DFT results

1. TaCo2Al (space group Fm-3m, No. 225), W_Al center, 1 out of 8: r2SCAN lattice constant a 5.946 Å, mean distance from the doped site to its 8 nearest neighbours 2.581 Å, change in volume per atom 1.281 %